| Crystal | Space group | System | Functional | Result |
|---|---|---|---|---|
| NiCr2Te4 (nickel chromium telluride) | C2/m, No. 12 | (001) facet, 17.9 Å film | WC | D(EF) 0.768 states/eV per atom; spin polarization P close to the Fermi level 14.69 %; largest on-site spin moment 3.670 Bohr magnetons |
| CoPdSi2 (cobalt palladium silicide) | P21, No. 4 | (001) facet, 9.2 Å film | r2SCAN | D(EF) 0.603 states/eV per atom |